{"formula": "bare, unpassivated (001) surface of the C54 polymorph of TiSi2", "case": "N atom (in C12H29N3Ta; bonded to C and Ta) of reacted Ta(NtBu)(NEt2)3 (split into C12H29N3Ta (on Si and Ti) and C4H10N (on Si and Ti)), adsorption density 0.64 nm⁻²", "xc": "RPBE ΔSCF on r²SCAN+rVV10 geometries", "remark": "not checked against measurements; the thin slab distorts; the surface is metastable, as it has a lower form; other products may be lower", "core-level N 1s binding-energy shift (relative to N bonded to C and Ta in gaseous Ta(NtBu)(NEt2)3, after adding the adsorbate-free surface's work function) [eV]": -1.23}
{"formula": "adsorbate-free (111) surface of CoSi2 with Si/Co/Si as its top three atomic layers", "case": "N atom (bonded to O and Co, and to Si and Co of the surface) of intact adsorbed Co(CO)3(NO), adsorption density 0.91 nm⁻²", "xc": "PBEsol ΔSCF on r²SCAN+rVV10 geometries", "remark": "not checked against measurements; at best metastable, as a reacted form is lower", "core-level N 1s binding-energy shift (relative to N bonded to O and Co in gaseous Co(CO)3(NO), after adding the adsorbate-free surface's work function) [eV]": -4.51}
{"formula": "h-BN", "case": "B-on-N antisite (BN), at the measured lattice, charge -2, atom: N with 3 B at 1.42 to 1.55 Å, 2.8 Å from the defect", "xc": "r²SCAN ΔSCF", "remark": "such values missed their lab check", "core-level N 1s binding-energy shift (relative to the perfect crystal) [eV]": -2.63, "initial-state part of the N 1s shift (relative to the perfect crystal) [eV]": -2.43, "final-state (screening) part of the N 1s shift (relative to the perfect crystal) [eV]": -0.20}
{"formula": "α-cristobalite SiO2(101) with 4.9 single silanols per nm²", "case": "N atom (in C8H26N4Zr; bonded to H, 2 C and Zr; donating an H bond to O) of reacted Zr(NMe2)4 (turned into C8H26N4Zr (with H2 from the slab, on O)), coverage 0.61 per nm²", "xc": "HSE06 ΔSCF on r²SCAN+rVV10 geometries", "remark": "not checked against measurements; other products may be lower", "core-level N 1s binding-energy shift (relative to N bonded to 2 C and Zr in gaseous Zr(NMe2)4) [eV]": 1.85}
{"formula": "beta-Ga2O3", "sg": "C2/m", "case": "C on O's site next to N on O's site, charge -1, on the O site with 3 Ga at 1.84 to 1.94 Å, atom: N with 1 C at 1.56 Å and 3 Ga at 1.92 to 2.00 Å, part of the defect", "xc": "r²SCAN ΔSCF", "remark": "such values missed their lab check", "core-level N 1s binding-energy shift (relative to N on O's site at charge -1) [eV]": 1.78, "initial-state part of the N 1s shift (relative to N on O's site at charge -1) [eV]": 1.78, "final-state (screening) part of the N 1s shift (relative to N on O's site at charge -1) [eV]": 0.00}
{"formula": "β-Si3N4", "sg": "P63/m", "case": "Al on Si's site next to interstitial H, charge 0, atom: N with 2 Si at 1.69 Å and 1 Al at 1.80 Å, 1.8 Å from the defect", "xc": "HSE06 ΔSCF on r²SCAN geometries", "remark": "such values missed their lab check", "core-level N 1s binding-energy shift (relative to the same site in the perfect crystal) [eV]": -0.82, "core-level N 1s binding-energy shift (relative to the mean over N's sites in the perfect crystal) [eV]": -0.72}
{"formula": "Si-I", "case": "substitutional N impurity (NSi), charge +1, atom: N with 4 Si at 2.02 to 2.03 Å, part of the defect", "xc": "r²SCAN ΔSCF", "remark": "such values missed their lab check; one k-point can split like atoms by about 0.3 eV; less sure, as charge may have moved towards the hole", "core-level N 1s binding-energy shift (relative to N on Si's site at charge -1) [eV]": 2.16, "final-state (screening) part of the N 1s shift (relative to N on Si's site at charge -1) [eV]": -0.37}
{"formula": "cassiterite (SnO2)", "case": "N–Ta complex (NO–TaSn), charge 0, atom: N with 1 Ta at 1.89 Å and 2 Sn at 2.06 to 2.09 Å, part of the defect", "xc": "r²SCAN ΔSCF", "remark": "such values missed their lab check", "core-level N 1s binding-energy shift (relative to N on O's site at charge -1) [eV]": 0.94, "initial-state part of the N 1s shift (relative to N on O's site at charge -1) [eV]": 0.98, "final-state (screening) part of the N 1s shift (relative to N on O's site at charge -1) [eV]": -0.04}